First-principles data

We ran HSE on tetragonal AlGe3Sr2Zn4 (space group P-4m2, No. 115) and found that its DOS within ~0.4 eV of EF is 0.190 states/eV per atom.
We ran MS1 on cubic Laves phase Pt2Pu and found that its DOS within ~0.4 eV of EF is 2.151 states/eV per atom, its electron spin polarization in an energy window around EF is 80.23 % and its maximum atom-resolved spin moment is 5.198 μB.
We ran HSE on the rhombohedral La3NZn (11-20) surface (space group R-3c, No. 167) (14.1 Å film) and found that its DOS within ~0.2 eV of EF is 0.559 states/eV per atom.
We ran r²SCAN on neutral lithium at an interstitial site (Li_i) in CuPt-ordered AsGa2P (28-atom cell) and found that its maximum host-atom displacement is 0.064 Å.